Simulation summary

Task: estimate the SevenNet-0 (machine-learned potential) result for ScAlO3 perovskite [Pnma].
Answer: bulk modulus 203 GPa
Measurements on ScAlO3 (Pnma) find a bulk modulus of 218 GPa (GdFeO3-type perovskite, isothermal, from high-pressure compression).

Task: estimate the r²SCAN result for BaPdSbO6 [P312].
Answer: bulk modulus 95 GPa

Task: estimate the Stillinger-Weber (force field) result for CdHg2SSe2 [Cmc2_1].
Answer: bulk modulus 56 GPa

Q: What does GGA-PBEsol give for InGa3N2Sb2 [Cm]?
A: The bulk modulus is 80 GPa.